DFT results

orthorhombic V2Cr2C3 [Cmcm], double counting: fixed, bands: r2scan, kelvin: 600 by r2SCAN+DMFT at 600 K with a fixed double counting, paramagnetic -> mass enhancement by DMFT 1.35, electronic heat capacity coefficient γ by DMFT, per formula unit 19.2 mJ/(mol K²), paramagnet's largest lasting local moment along one axis by DMFT 0.47 μB, largest instantaneous local moment along one axis by DMFT 1.99 μB
Ba4FeNbO8 [Cmmm] by r2SCAN+U -> density 6.20 g/cm³, energy above competing phases -27 meV/atom